Computed values

Crystal & Theory & Length of the reacting Pt–Cl bond in the first reactant [Å] & BO_Mayer(Pt–Cl) of the reacting bond in reactant 1 & q$_{Hirshfeld}$(Pt) in the first reactant [e] & d(H–Br) of the reacting bond in the second reactant [Å] & Mayer bond order of the reacting H-Br bond in the second reactant \\
\hline
the gas-phase protolysis PtCl2(CO)2 + HBr → PtBrCl(CO)2 + HCl & ωB97X-D3(BJ) & 2.28 & 0.81 & 0.33 & 1.42 & 0.99 \\